Computed values

compound  space group  system  theory  remark  result
monoclinic Ge3Si3N8  #9  neutral silicon-site vacancy (V_{Si}) (site 1 of 3), 28-site supercell  MS2  -  cell spin magnetic moment 2 μ_B; maximum local spin moment 0.289 μ_B
rhombohedral InSbSe3  #160  free-standing 2D crystal, 2-layer-thick film  r2SCAN+D4  -  cleavage energy 0.27 J/m^2
tetragonal Ti4NbRu5 intermetallic  #83  (101) facet, 8.4 Å thick film  r2SCAN+rVV10  doubtful: it includes the strain energy of another functional's geometry  surface formation energy 3.29 J/m^2
orthorhombic ScNbN2Br2  #25  -  LDA  -  average volume per atom 18.9 Å^3/atom
monoclinic InGa3Se2S2  #6  free-standing 2D crystal, 1L  PBE+D3(BJ)  -  enthalpy of formation -0.56 eV/atom
6H-CdI2  #156  free-standing 2D crystal, 3-layer-thick film  PBEsol+D3  -  E_vac − E_CBM 4.00 eV
monoclinic GeSb2Se2Te2  #8  free-standing 2D crystal, 1L  MACE-MPA-0 (machine-learned potential)  doubtful: it includes the strain energy of another functional's geometry  enthalpy of formation -0.15 eV/atom
tin silicide (SnSi)  -  (100) surface slab, around 11 angstroms thick, outermost silicon swapped out for indium  PBE  -  work function 3.88 eV
diamond cubic Si(111) slab  #227  12.6 Å layer with hydrogen surface passivation  PBE  -  z_max − z_min of the non-H nuclei in the slab 10.20 Å; smallest separation between two non-hydrogen atoms 2.359 Å
GaSb-I(110) slab  -  17.6 Å thick film  rev-vdW-DF2  doubtful: it includes the strain energy of another functional's geometry  surface formation energy 0.57 J/m^2
Y2Tl5In  I4/mmm  neutral Tl vacancy (next to 2 In, 6 Tl and 4 Y), 32-atom cell, from the pure elements  PET-OMAD-S (machine-learned potential)  -  E_f 0.76 eV
rhombohedral GaBP2(11-20) slab  #160  7.1 Å thick film  r2SCAN  -  ionisation energy 5.59 eV
cubic cerium zirconium oxide (CeZr3O8)  #221  -  SevenNet-l3i5 (machine-learned potential)  -  average volume per atom 11.9 Å^3/atom
rhombohedral titanium niobium carbide (TiNbC2)  #166  -  PBEsol  -  average volume per atom 10.5 Å^3/atom
trigonal B2CTe  #156  -  PET-MAD-S 1.6 (machine-learned potential)  doubtful: it includes the strain energy of another functional's geometry  enthalpy of formation 0.75 eV/atom
GeO2  P43212  (001) surface, 7.3 Å film  PBE  -  E_vac − E_CBM 6.10 eV
rhombohedral Bi3SbTe6  #160  -  r2SCAN+D3(BJ)  -  theoretical largest energy gap near the Fermi level 0.556 eV; theoretical gap between the highest occupied and lowest unoccupied levels 0.556 eV
rhombohedral GeSi5C2  #160  -  PBEsol  -  theoretical energy band gap 0.00 eV
monoclinic Ge7Si  #12  -  PBE+D3  -  theoretical energy band gap 0.25 eV
Ti2Cl3Br3  Pm  -  PBE+D3(BJ)  -  average volume per atom 25.4 Å^3/atom
orthorhombic Si2CGe  #31  -  PBEsol  -  electronic density of states near the Fermi level (within about 0.2 eV) 0.137 states/eV per atom
monoclinic W3Ge2Si4(010) slab  #12  6.9 Å thick film  PBEsol  -  theoretical energy band gap 0.00 eV
orthorhombic palladium platinum germanide (PdPt5Ge3)  #38  -  PET-OMat-S (machine-learned potential)  -  average volume per atom 15.8 Å^3/atom
Ca2GeO4  P21/c  Cl substituting for O (site 2 of 4), 1 in 16  PBE  -  cell spin magnetic moment 1 μ_B; maximum local spin moment 0.367 μ_B
TaWTe4  P-6m2  I substituting for Te (next to 3 W), 25% I  MS2  -  electronic density of states near the Fermi level (within about 0.4 eV) 0.819 states/eV per atom
monoclinic Ag2In5 intermetallic  #12  (100) facet, 10.0 Å thick film  PBEsol  doubtful: the cells may differ in a second way, such as a distortion that only some of them made, so their differences needn't come from the stated change  surface formation energy 0.51 J/m^2
hexagonal indium sulfide (InS)  #194  free-standing 2D crystal, 4-layer-thick film  PBE+D3(BJ)  -  E_vac − E_CBM 4.83 eV
HfGeO4  Cmmm  (100) surface, 6.5 Å film  r2SCAN  -  average distance from each atom to its closest neighbor 1.878 Å; z_max − z_min of the slab's atomic positions 6.245 Å; min. internuclear distance 1.756 Å
monoclinic BiSb3Se4Te2  #6  -  HSE06@PBE  -  theoretical energy band gap 0.61 eV
orthorhombic cadmium mercury zinc sulfide (Cd2Hg2ZnS5)  #44  (100) facet, 8.1 Å thick film  revPBE+D3  -  E_vac − E_CBM 4.32 eV
InGaAlSb3  P3m1  Si substituting for Al, 1 in 4  PBEsol  -  cell length a 4.446 Å; lattice parameter c 10.83 Å; mean distance between the dopant and its 4 nearest neighbours 2.660 Å; volume change per atom 0.254 %
orthorhombic scandium aluminum nitride (Sc2AlN3)  #71  (001) facet, 13.9 Å thick film  PBE  -  theoretical smallest direct gap 0.703 eV